LAK on r²SCAN geometries gives a Ga atom (bonded to 4 O; 3.85 Å from the defect) at an O vacancy holding two H (charge +2; as one H on metal and a hydroxyl; the missing O was bonded to 1 In, 1 Ga and 1 Zn; nearest metals Zn at 1.9 Å, Ga at 2.0 Å, In at 2.5 Å, Ga at 2.7 Å and Ga at 3.1 Å) in InGaZnO4 with an amorphous structure (remark: such values missed their lab check; a learned potential made the glass) a gallium-71 quadrupolar coupling C_Q of 28.1 MHz.

HSE06 on r²SCAN+rVV10 geometries predicts that B-Y co-doped wurtzite AlN with 12.5% B and 12.5% Y on the cation sites (zero stress, single Al36B6Y6N48 SQS, lowest-energy unconstrained switching path found, 48 f.u. reversed) has a theoretical bandgap energy (at the transition state) of 3.9 eV.

ωB97M-V/C-PCM//B3LYP-D4 with no outer waters and a literature proton hydration energy gives the aqueous half-reaction [MoCl3(OH)(H2O)2] + e⁻ ⇌ [MoCl3(OH)(H2O)2]⁻ (remark: the same calculation in ωB97M-V/SMD missed its lab check) a standard electrode potential vs SHE of 0.41 V.

transition-state theory on HSE06-D3(BJ)//r²SCAN+rVV10 predicts that the reaction O-H* + MoO2Cl2 → O-MoO2Cl* + HCl at a full inhibitor layer of trichloro(propyl)silane (bound by Si(nPr)Cl3 + H* → SiC3H7Cl2* + HCl; 2.7 per nm²) on a-Al2O3 with an OH site density of 7.2 sites/nm² (A = 1.11 nm², P = 10 Pa) (remark: not checked against measurements; from a constrained structure, not a true saddle; one patch of a glass that a learned potential made; the separated products may be too high; the slab has a lower form; with estimated vibrations) has a log10 of the net rate per site in s⁻¹ at 250 °C, for this reaction in the absence of competing ones of -4.3, a log10 of the net rate per site in s⁻¹ at 400 °C, for this reaction in the absence of competing ones of -3.6 and a log10 of the net rate per site in s⁻¹ at 550 °C, for this reaction in the absence of competing ones of -3.1.